Crystal & System & Method & Remark & Result \\
\hline
α-Ga2O3 (R-3c) with Nb on 6.25% of the Ga sites (2.6×10²¹ cm⁻³) & periodic array of neutral dopants, at the undoped r2SCAN lattice, no spin-orbit coupling & r2SCAN & not checked against measurements; dopant states pin the Fermi level, so the carrier count is an estimate & electron Fermi energy (E$_F$ − E$_c$) from the unperturbed host band structure at the same carrier concentration 0.253 eV; D(E$_F$) for rigid bands of the pure host at matched electron density 5e+20 per eV per cm³ \\
wurtzite CdS, space group P6₃mc (No. 186), doped with Al at 1.39% of the Cd sites (2.8×10^20 cm^-3) & without spin-orbit coupling, r2SCAN+rVV10 cell size and shape kept as before doping, periodically spaced neutral dopants & r2SCAN & not checked against measurements & Fermi level position with respect to the conduction band edge (E$_F$ − E$_c$) 0.674 eV \\
Se-doped GaSb (F-43m, 6.25% of Sb sites substituted, 1.1×10²¹ cm⁻³) & without spin-orbit coupling, r2SCAN+rVV10 cell size and shape kept as before doping, periodically spaced neutral dopants & r2SCAN & not checked against measurements; the Fermi level is uncertain; the sampled k-points may miss some valleys & Fermi level position with respect to the conduction band edge (E$_F$ − E$_c$) 0.808 eV \\
AlAs (F-43m) with Te on 1.56% of the As sites (3.4×10²⁰ cm⁻³) & periodic array of neutral dopants, at the undoped r2SCAN lattice, no spin-orbit coupling & r2SCAN & not checked against measurements & electron Fermi energy (E$_F$ − E$_c$) from the unperturbed host band structure at the same carrier concentration 0.218 eV; D(E$_F$) for rigid bands of the pure host at matched electron density 2.6e+21 per eV per cm³ \\
Cl-doped ZnTe (F-43m, 6.25% of Te sites substituted, 1.1×10²¹ cm⁻³) & without spin-orbit coupling, r2SCAN+rVV10 cell size and shape kept as before doping, periodically spaced neutral dopants & HSE06 on r2SCAN geometries & not checked against measurements; the sampled k-points may miss some valleys & height of the Fermi level above the conduction band bottom in the undoped crystal with the same free-electron density and a uniform neutralising background 0.724 eV \\
InN (P63mc) with O on 6.25% of the N sites (2.0×10²¹ cm⁻³) & periodic array of neutral dopants, at the undoped r2SCAN lattice, no spin-orbit coupling & HSE06 on r2SCAN geometries & not checked against measurements & height of the Fermi level above the conduction band bottom in the undoped crystal with the same free-electron density and a uniform neutralising background 2.175 eV \\
cubic BN (F-43m) doped with Sn on 6.25% of the B sites (5.3×10²¹ cm⁻³) & neutral dopants arranged periodically, fixed undoped r2SCAN cell, without spin-orbit interaction & HSE06 on r2SCAN geometries & not checked against measurements; the Fermi level is uncertain & Fermi level position with respect to the conduction band edge (E$_F$ − E$_c$) 1.059 eV \\
R3m-structured InGaZnO$_4$ with 4.9×10²⁰ Zr atoms per cubic centimeter in place of 4% of its Zn atoms & Ga/Zn layer-ordered crystal, periodic neutral dopants, pristine r2SCAN cell, no SOC & TASK on r2SCAN geometries & not checked against measurements & height of the Fermi level above the conduction band bottom in the undoped crystal with the same free-electron density and a uniform neutralising background 1.061 eV \\
InAlP2 (P-4m2) with Si on 12.5% of the In sites (1.4×10²¹ cm⁻³) & ordered alloy, periodic array of neutral dopants, at the undoped r2SCAN lattice, no spin-orbit coupling & TASK on r2SCAN geometries & not checked against measurements; the sampled k-points may miss some valleys & height of the Fermi level above the conduction band bottom in the undoped crystal with the same free-electron density and a uniform neutralising background 0.306 eV \\
Zn$_2$SnO$_4$ (P$_{4122}$) doped with Sb on 6.25% of the Sn sites (7.7×10²⁰ cm⁻³) & neutral dopants arranged periodically, fixed undoped r2SCAN cell, without spin-orbit interaction & TASK on r2SCAN geometries & not checked against measurements & electron Fermi energy (E$_F$ − E$_c$) from the unperturbed host band structure at the same carrier concentration 0.888 eV; D(E$_F$) for rigid bands of the pure host at matched electron density 1.6e+21 per eV per cm³ \\
InAs:Zr (F-43m, N_Zr = 5.6×10²⁰ cm⁻³, 3.12% of In sites) & periodic array of neutral dopants, at the undoped r2SCAN+rVV10 lattice, site symmetry 222, no spin-orbit coupling & TASK on r2SCAN geometries & not checked against measurements; another form is close in energy, and other methods may prefer it; the band is ill-defined at some k-points; dopant states pin the Fermi level, so the carrier count is an estimate & Fermi level position with respect to the conduction band edge (E$_F$ − E$_c$) 0.451 eV \\
α-Ga2O3 (R-3c) with Cl on 1.04% of the O sites (6.5×10²⁰ cm⁻³) & periodic array of neutral dopants, at the undoped r2SCAN lattice, no spin-orbit coupling & TASK on r2SCAN geometries & not checked against measurements & Fermi level position with respect to the conduction band edge (E$_F$ − E$_c$) 0.821 eV \\
BP:Se (F-43m, N_Se = 6.7×10²⁰ cm⁻³, 1.56% of P sites) & neutral dopants arranged periodically, fixed undoped r2SCAN cell, without spin-orbit interaction & TASK on r2SCAN geometries & not checked against measurements & electron Fermi energy (E$_F$ − E$_c$) from the unperturbed host band structure at the same carrier concentration 0.199 eV; D(E$_F$) for rigid bands of the pure host at matched electron density 4.9e+21 per eV per cm³ \\
InAlP2 (P-4m2) with Si on 12.5% of the Al sites (1.4×10²¹ cm⁻³) & ordered alloy, periodic array of neutral dopants, at the undoped r2SCAN lattice, no spin-orbit coupling & r2SCAN & not checked against measurements; the Fermi level is uncertain; the sampled k-points may miss some valleys & Fermi level position with respect to the conduction band edge (E$_F$ − E$_c$) 0.311 eV \\
InAlP$_2$:Sn (P-4m2, 12.5% of In sites, [Sn] = 1.4×10²¹ cm⁻³) & ordered alloy, neutral dopants in a periodic supercell, undoped r2SCAN lattice parameters, without SOC & r2SCAN & not checked against measurements & electron Fermi energy (E$_F$ − E$_c$) from the unperturbed host band structure at the same carrier concentration 0.377 eV; D(E$_F$) for rigid bands of the pure host at matched electron density 7.2e+21 per eV per cm³ \\
hafnium-doped P6₃mc GaN with 1.39% substitution on the gallium sublattice (6.1×10²⁰ dopant atoms/cm³) & neutral dopants arranged periodically, fixed undoped r2SCAN cell, without spin-orbit interaction & r2SCAN & not checked against measurements & height of the Fermi level above the conduction band bottom in the undoped crystal with the same free-electron density and a uniform neutralising background 0.970 eV \\
GaN (hexagonal, P63mc) with 2.78% Cl occupancy on the N site (1.2×10²¹ cm⁻³) & neutral dopants arranged periodically, fixed undoped r2SCAN cell, without spin-orbit interaction & HSE06 on r2SCAN geometries & not checked against measurements; the Fermi level is uncertain & Fermi level position with respect to the conduction band edge (E$_F$ − E$_c$) 1.826 eV \\
Al_Zn-doped MgZnO$_2$ (Pmc21) at 6.25% site fraction, 1.3×10²¹ Al/cm³ & ordered alloy, neutral dopants in a periodic supercell, undoped r2SCAN lattice parameters, without SOC & HSE06 on r2SCAN geometries & not checked against measurements & height of the Fermi level above the conduction band bottom in the undoped crystal with the same free-electron density and a uniform neutralising background 1.144 eV \\
AlP (F-43m) with Sn on 1.56% of the Al sites (3.8×10²⁰ cm⁻³) & periodic array of neutral dopants, at the undoped r2SCAN lattice, no spin-orbit coupling & HSE06 on r2SCAN geometries & not checked against measurements & electron Fermi energy (E$_F$ − E$_c$) from the unperturbed host band structure at the same carrier concentration 0.241 eV; D(E$_F$) for rigid bands of the pure host at matched electron density 2.6e+21 per eV per cm³ \\
GaSb:Sn (F-43m, N_Sn = 2.7×10²⁰ cm⁻³, 1.56% of Ga sites) & without spin-orbit coupling, r2SCAN+rVV10 cell size and shape kept as before doping, periodically spaced neutral dopants & TASK on r2SCAN geometries & not checked against measurements; the sampled k-points may miss some valleys & height of the Fermi level above the conduction band bottom in the undoped crystal with the same free-electron density and a uniform neutralising background 0.427 eV \\
α-Ga$_2$O$_3$ (R-3c) doped with Ge on 1.56% of the Ga sites (6.5×10²⁰ cm⁻³) & neutral dopants arranged periodically, fixed undoped r2SCAN cell, without spin-orbit interaction & r2SCAN & not checked against measurements & Fermi level position with respect to the conduction band edge (E$_F$ − E$_c$) 0.879 eV \\
cubic BN (F-43m) with S on 1.56% of the N sites (1.3×10²¹ cm⁻³) & periodic array of neutral dopants, at the undoped r2SCAN lattice, no spin-orbit coupling & HSE06 on r2SCAN geometries & not checked against measurements & height of the Fermi level above the conduction band bottom in the undoped crystal with the same free-electron density and a uniform neutralising background 0.505 eV \\